Calculated properties

Compound; Symmetry; Case; Method; Remark; Result
orthorhombic Cd₂GeAs₄; Pnma, orthorhombic; Ta-on-Cd substitution, 1-in-8 replacement; PET-OMAD-S (machine-learned potential); -; substitution energy 1.3 eV
monoclinic HfZr₂PtSe₈; P2/m, monoclinic; As-on-Se substitution (next to 2 Pt and 1 Zr), 1-in-16 replacement; rev-vdW-DF2; doubtful; substitution energy 0.8 eV
orthorhombic SnGe₈Si₃; Pmm2, orthorhombic; neutral vacant Ge site (site 6 of 8), 24-atom simulation cell; SCAN; -; calculated E_LUMO − E_HOMO 0.000 eV
half-Heusler MgNiSb; -; Cd-on-Mg substitution, 1-in-8 replacement; DFT (PBEsol); -; density of states within about 0.4 eV of the Fermi energy 0.464 states/eV per atom
tetragonal Ru₂Al₃; I4/mmm, tetragonal; Ag-on-Ru substitution, 1-in-10 replacement; DFT (r2SCAN); -; density of states within about 0.4 eV of the Fermi energy 0.227 states/eV per atom
rhombohedral Mg₂ScTi₃S₈; R-3m, rhombohedral; neutral vacant Ti site, 28-atom simulation cell; HSE03; -; density of states within about 0.4 eV of the Fermi energy 0.216 states/eV per atom
monoclinic Rb₂PbCd₂Se₄; C2/m, monoclinic; -; PET-OMAD-S+D3(BJ) (machine-learned potential); -; K0 30 GPa
W₂Ga₂Al₇; -; (010)-oriented slab, roughly 12 angstroms thick, using the ordered phase's crystallographic axes, outermost gallium atoms replaced by lead; BEEF-vdW; -; density of states within about 0.2 eV of the Fermi energy 0.455 states/eV per atom